First-principles data

| Compound | Symmetry | System | Method | Remark | Result |
|---|---|---|---|---|---|
| In4Ga3As2Sb5 | P1 | neutral In-on-As antisite (next to 4 Ga and 2 In), 28-atom cell | PBEsol | - | near-Fermi-level density of states (DOS, window half-width ≈ 0.4 eV) 0.472 states/eV per atom |
| ordered LaCd0.5Zn0.5AsO | P-4m2 | neutral As antisite on the Zn site (AsZn), 32-atom cell, chemical potentials of the pure elements | r2SCAN+D3(BJ)-ATM | doubtful: it includes the strain energy of another functional's geometry | formation enthalpy 2.5 eV |
| In3Se | R-3m | - | PBEsol | - | cell volume per atom 26 Å^3/atom |
| LuO2 | C2/m | - | r²SCAN | - | calculated lowest direct bandgap 4.315 eV |